According to r2SCAN, N at the Σ11 (113)[1-10] symmetric tilt grain boundary in bcc Mo (one solute atom per 0.99 nm²) (remark: only its sign was checked against measurements) has a free-surface minus interface segregation energy per solute atom (Rice-Wang, negative = embrittling), with the most stable site on either fracture surface of -0.24 eV and a ΔW_sep (solute at its lowest-energy fracture-surface site) of -0.04 J/m2.

At the r2SCAN level, bismuth impurity at the CSL Σ5 (210)[001] symmetric tilt boundary in fcc copper (0.86 nm² per solute atom) (remark: only its sign was checked against measurements) shows a Rice-Wang change in cleavage work per impurity atom (negative when embrittling), impurity left in place on cleavage of -1.93 eV and a change in ideal work of separation per area, solute remaining where cleavage leaves it of -0.36 J/m2.

According to RPBE, interstitial H at the coincidence interface of Al3Sc(111) with Si-terminated 3C-SiC(111) (1 solute per 1.16 nm², 4:13 surface unit cell match, twist angle 13.9°, SiC strain 4.1% and 4.1%) (remark: the same calculation in r2SCAN missed its lab check; an idealized interface, with no sites tried inside the SiC; the conductor would break within itself first; includes a transfer of charge that parted faces wouldn't have) has a ΔW_sep per solute atom (Rice-Wang), solute on the SiC fracture surface, negative for embrittlement of -1.39 eV.

At the PBEsol level, Si at the (10-12)[1-210] symmetric tilt grain boundary in hcp Ru (one solute atom per 0.69 nm²) (remark: only its sign in r2SCAN was checked against measurements) shows a free-surface minus interface segregation energy per solute atom (Rice-Wang, negative = embrittling), with the most stable site on either fracture surface of -0.58 eV.